DFT results

Formula & Symmetry & Functional & Cell volume per atom [Å³/atom] \\
\hline
trigonal NbMoSe3Te & P3m1 & rVV10 & 23 \\
tetragonal MgGa2Ge2 & I4/mmm & MACE-MPA-0 (machine-learned potential) & 21 \\